First-principles data

- tricadmium silicate (Cd<sub>3</sub>SiO<sub>5</sub>) [No. 132], (211) face: r²SCAN (remark: may be polar) surface energy σ 0.80 J/m2
- strontium ferrate(IV) (SrFeO<sub>3</sub>) [No. 221]: HSE06 net magnetic moment μ 0.80 μ_B/atom
- Bi<sub>5</sub>MoNa<sub>5</sub>Rb<sub>12</sub>Cl [No. 38]: HSE06 calculated minimum vertical gap between the valence and conduction bands 0.86 eV
- Mo<sub>3</sub>MgS<sub>4</sub> [No. 1]: r²SCAN bulk modulus K 81 GPa
- epsilon-InNi [No. 191], (0001) face, slab: large: RPBE H adsorption energy (RPBE) -0.69 eV
- ReHf<sub>2</sub>N<sub>5</sub> [No. 58]: r2SCAN+rVV10 net magnetic moment μ 0.00 μ_B/atom
- Nb<sub>7</sub>GaO<sub>12</sub> [No. 2], (100) face: the study of adsorption in HSE06+D4 (starting from r2SCAN's structures) HSE06-D4 adsorption energy of CO -0.67 eV, HSE06-D4 adsorption energy of H<sub>2</sub>O -1.05 eV, E<sub>ads</sub>(CO) − E<sub>ads</sub>(H<sub>2</sub>O) (HSE06+D4) 0.38 eV
- GaPtGe [No. 216]: r²SCAN shear elastic modulus 24 GPa, Young's modulus 68 GPa